Calculated properties

At the B2GP-PLYP-D3(BJ)//ωB97X-D3(BJ) level, the gas-phase dissociative electron attachment e⁻ + ScCp2(SiH3) → ScCp2⁻ + SiH3 (remark: not checked against measurements; a ground state's spin is unsure) shows a thermochemical threshold energy at 0 K of 2.67 eV. At the CCSD(T)//ωB97X-D3(BJ) level, the gas-phase dissociative ionization e⁻ + WO2H(OiPr) → W(O)H(OiPr)⁺ + O + 2 e⁻ (remark: not checked against measurements; some of this molecule's thresholds have a large triples correction) shows a thermochemical threshold energy at 0 K of 15.03 eV. At the PBE0-D3(BJ)//ωB97X-D3(BJ) level, the gas-phase dissociative electron attachment e⁻ + PtHMe(cod) → PtH(cod) + CH3⁻ (cod: 1,5-cyclooctadiene) (remark: not checked against measurements) shows a thermochemical threshold energy at 0 K of 3.11 eV. According to r2SCAN-D4//ωB97X-D3(BJ), the gas-phase ion-pair formation e⁻ + Mg(tBu)2 → Mg(tBu)⁻ + tBu⁺ + e⁻ (remark: not checked against measurements) has a thermochemical threshold energy at 0 K of 7.46 eV.